r2SCAN run on Al substituting for Ni at the coincidence interface of Si-terminated NiSi2(111) with Ti-terminated TiN(111), substituting for Ni 1.7 Å from the interface plane, one solute atom per 0.88 nm², matched at 7:12 surface cells, rotated by 10.9°, TiN strained by -2.8% and -2.8% (remark: not checked against measurements; an idealized interface, with no sites tried inside the TiN) finished: energy change on moving the solute from a substitutional site in bulk NiSi2 to the segregation site = -0.49 eV
r2SCAN run on Cl replacing Si at the Σ5 (310) symmetric tilt boundary about [001] in fluorite-structured NiSi2, Si substitutional site, 1.7 Å off the boundary plane, 1 solute/0.92 nm² (remark: not checked against measurements; the solute relaxes over 1 Å off that site) finished: energy change on moving the solute from a substitutional site in bulk NiSi2 to the segregation site = -1.81 eV
r2SCAN run on B substituting for Si at the metastable form of the coincidence interface of Si-terminated NiSi2(111) with O-terminated α-quartz SiO2(0001), substituting at the Si site of greatest compression, areal density one solute per 0.88 nm², 7:4 cell matching, rotation angle 19.1°, SiO2 in-plane strains of 2.4% and 2.4% (remark: not checked against measurements; an idealized interface, with no sites tried inside the SiO2; the partner has distorted; the clean interface may be only metastable) finished: energy change on moving the solute from a substitutional site in bulk NiSi2 to the segregation site = -0.64 eV
r2SCAN run on P substituting for Si at the coincidence interface of Si-terminated NiSi2(111) with Si-terminated 3C-SiC(111), substituting on the most compressed Si site, one solute atom per 1.13 nm², matched at 9:13 surface cells, rotated by 13.9°, SiC strained by 2.9% and 2.9% (remark: not checked against measurements; an idealized interface, with no sites tried inside the SiC) finished: energy change on moving the solute from a substitutional site in bulk NiSi2 to the segregation site = 0.13 eV